First-principles data

According to DFT (PBEsol), PdSi4TaTi2 (space group Pmmm) (external pressure of 20 GPa) has a density of states within about 0.2 eV of the Fermi level of 0.597 states/eV per atom.